VZn3Ga3 (R-3m) was studied in DFT (r2SCAN), where its K_0 equals 106 GPa.